First-principles data

Crystal & Symmetry & System & Theory & Remark & Result & experimental value \\
\hline
monoclinic Ag$_2$CeNa$_2$S$_4$ & #12 & - & r2SCAN & - & shortest Ag–S distance 2.49 angstrom; shortest Ce–S distance 2.76 angstrom; shortest Na–S distance 2.87 angstrom & - \\
Fe6Ge2N & P4/mmm & - & r2SCAN & - & volume per atom 11.7 Å³ per atom & - \\
RbCrP$_{2}$Se$_{5}$S$_{2}$ & C2, #5 & - & r2SCAN+rVV10 & - & hole mass m$_{h}$ at 13 degrees from [101] 5.9 m₀; m$_{h}$* along b 6.9 m₀; hole mass m$_{h}$ at 3 degrees from [10$\bar{1}$] 11 m₀ & - \\
MgIr3Ga2 & P4/mmm & - & r2SCAN & - & g(E$_{F}$) 0.16 per eV per atom & - \\
BaCu2SnSe3S & P1 & - & r2SCAN+rVV10 & - & volume per atom 25.7 Å³ per atom & - \\
Ca-Mg-Ga-Al compound CaMgGa$_{2}$Al$_{2}$ & P$\bar{3}$m1, #164 & - & r2SCAN & - & ratio of absorption cross-section to particle volume for a small sphere suspended in water at wavelengths of 400 to 700 nm 11 μm²/μm³; ratio of absorption cross-section to particle volume for a small sphere suspended in water at wavelengths of 700 to 1350 nm 4.6 μm²/μm³ & - \\
BiInS$_{2}$ (bismuth indium sulfide) & R$\bar{3}$m, #166 & - & r2SCAN+rVV10 & - & stiffness matrix element C$_{11}$ 85.2 GPa; stiffness matrix element C$_{12}$ 25.5 GPa; stiffness matrix element C$_{13}$ 32.0 GPa; stiffness matrix element C$_{33}$ 44.7 GPa; stiffness matrix element C$_{44}$ 33.8 GPa; stiffness matrix element C$_{14}$ 18.6 GPa & - \\
SrCu$_{2}$AlS$_{4}$ (strontium copper aluminum sulfide) & I$\bar{4}$2m, #121 & - & r2SCAN & - & volume per atom 19.7 Å³ per atom & - \\
rhombohedral AlScY$_2$S$_6$ & #146 & - & HSE06 & - & computed bandgap energy 2.87 eV & - \\
Ba$_{4}$Fe$_{2}$PtO$_{10}$ (barium iron platinum oxide) & Cmce, #64 & - & r2SCAN+U & - & shortest Fe–O distance 1.81 angstrom; shortest Pt–O distance 2.01 angstrom; shortest Ba–O distance 2.62 angstrom & - \\
Li$_{2}$Fe$_{4}$O$_{3}$F$_{8}$ & P$\bar{1}$, #2 & - & r2SCAN+U & - & formation energy from the elements -2.45 eV per atom & - \\
magnesium selenide & R$\bar{3}$m, #166 & - & r2SCAN+rVV10 shifted to the HSE06 gap & - & RI at 589 nm (polarization ⊥ c) 2.08; index of refraction for c-polarized light (589 nm) 2.04 & MgSe (rock salt, Fm-3m): refractive index = 2.44 (at 589 nm) \\
Sc-Mn-Ga compound Sc$_{6}$MnGa$_{5}$ & Immm, #71 & - & r2SCAN & - & magnetic moment at the Mn site 3.79 Bohr magnetons & - \\
Ca-Mg-Ag compound Ca$_{2}$MgAg$_{5}$ & I4/mmm, #139 & - & r2SCAN & metallic, and in good metals electrons carry most of the heat & bulk-to-shear modulus ratio 2.56; longitudinal sound velocity 3.69 km/s; transverse acoustic velocity 1.87 km/s; average speed of sound 2.09 km/s; θ$_{D}$ 225 K; minimum lattice thermal conductivity κ$_{min}$ 0.54 W/(m·K) & - \\
Pr-Co-Ga compound Pr$_{3}$Co$_{3}$Ga & Cmcm, #63 & - & r2SCAN & - & volume per atom 21.4 Å³ per atom & - \\
C$_{20}$H$_{11}$Br$_{2}$NO$_{2}$ & P$\bar{1}$, #2 & - & r2SCAN+rVV10 & - & effective hole mass along a direction 3 degrees from the crystallographic b axis 4.5 m₀ & - \\
Mn$_{3}$TeO$_{8}$ & C2/m, #12 & - & r2SCAN+U+rVV10 & - & formation energy from the elements -1.71 eV per atom & - \\
BaAuF$_{4}$ (barium gold fluoride) & I4/mcm, #140 & - & r2SCAN & - & splitting between the top valence band and the next same-spin band 0.00 eV & - \\
Rh2MnPb & Fm-3m & - & r2SCAN & - & lightness (L*) 74; color coordinate a* 2; CIE b* 4; chroma (C*$_{ab}$) 4 & - \\
Ba$_{2}$LaAuO$_{6}$ (barium lanthanum gold oxide) & Fm$\bar{3}$m, #225 & - & r2SCAN & - & EFG V$_{zz}$ (Ba) 0.00 ×10²¹ V/m²; EFG V$_{zz}$ (La) 0.00 ×10²¹ V/m²; EFG V$_{zz}$ (Au) 0.00 ×10²¹ V/m²; EFG V$_{zz}$ (O) 13.7 ×10²¹ V/m²; EFG asymmetry (O) 0.00; magnitude of C$_{Q}$(O) 8.50 MHz & - \\
Mg-Pt-Al compound MgPt$_{2}$Al$_{5}$ & Immm, #71 & - & r2SCAN & - & g(E$_{F}$) 0.33 per eV per atom & - \\
Cs2PtI4 & I4/mmm & - & r2SCAN+rVV10 & - & formation energy from the elements -1.07 eV per atom & - \\
Sb2XeF14 & P-1 & 121Sb Mössbauer spectrum & r2SCAN+rVV10 & - & average Mössbauer isomer shift (IS) referenced to InSb 9.70 mm/s & - \\
gadolinium monotelluride & Fm$\bar{3}$m, #225 & - & r2SCAN+rVV10 & metallic, and in good metals electrons carry most of the heat & electronic contribution to the thermal conductivity (WF law, PBEsol, 300 K) 24 W/(m·K); bulk-to-shear modulus ratio 2.59; longitudinal sound velocity 3.52 km/s; transverse acoustic velocity 1.78 km/s; average speed of sound 1.99 km/s; θ$_{D}$ 192 K; minimum lattice thermal conductivity κ$_{min}$ 0.41 W/(m·K) & - \\